DFT-LDA run on Ba2CN2Br2 (C2/m) finished: ⟨ε∞⟩ = 3.447, long-wavelength refractive index n∞ averaged over polarisation directions = 1.857
r2SCAN+D3(BJ) run on Si2GeO6 (Cm, No. 8) finished: ⟨ε∞⟩ = 3.366, long-wavelength refractive index n∞ averaged over polarisation directions = 1.835
AK13 run on CdAlAsS (R3m, No. 160) finished: ⟨ε∞⟩ = 5.982, long-wavelength refractive index n∞ averaged over polarisation directions = 2.446
r2SCAN meta-GGA run on Ba3GeS3O2 (Cmm2, No. 35) finished: ⟨ε∞⟩ = 4.137, long-wavelength refractive index n∞ averaged over polarisation directions = 2.034
GGA-PBEsol run on CsRb2InBr4 (P2/m, No. 10) finished: ⟨ε∞⟩ = 3.166, long-wavelength refractive index n∞ averaged over polarisation directions = 1.779
GGA-PBEsol run on CdInGaTe2S2 (P1, No. 1), at the lattice parameters of ZnInGaTe2S2 (remark: doubtful) finished: ⟨ε∞⟩ = 9.199, long-wavelength refractive index n∞ averaged over polarisation directions = 3.033
GGA-PBEsol run on Cs2Sr2PBi (P4mm, No. 99), +3% biaxial strain parallel to (100), zero out-of-plane strain (remark: doubtful) finished: ⟨ε∞⟩ = 6.698, long-wavelength refractive index n∞ averaged over polarisation directions = 2.588
GGA-PBEsol run on K5AuP2 (R-3m, No. 166) (remark: doubtful) finished: ⟨ε∞⟩ = 6.116, long-wavelength refractive index n∞ averaged over polarisation directions = 2.473